DFT results

With HSE06, we obtain for the (Zr_Al + Zr_Al) complex in sapphire (Al2O3) (most stable geometry for each charge state) (remark: the spin is unsure; the supercell may bias an open shell's anisotropy; not checked against measurements) an ε(+1/0) − E_VBM at ΔV/V = -1.5% (hydrostatic) of 5.600 eV, an ε(+1/0) − E_VBM at ΔV/V = +1.5% (hydrostatic) of 5.551 eV, an ε(+1/0) − E_VBM at -2% biaxial (001) strain of 5.625 eV, an ε(+1/0) − E_VBM at +2% biaxial (001) strain of 5.302 eV, a CTL (+1/0) from the valence band edge at -1% strain, [100] uniaxial loading, most favourable orientation of 5.584 eV and a CTL (+1/0) from the valence band edge at +1% strain, [100] uniaxial loading, most favourable orientation of 5.527 eV.
Calculations on CH4 adsorbed on GaAs(100)-(2×2), ending in As-S pairs (coverage 0.78 per nm², intact) with r²SCAN+rVV10 (remark: not checked against measurements) yield an Ead (negative values indicate attraction to the surface) of -0.20 eV.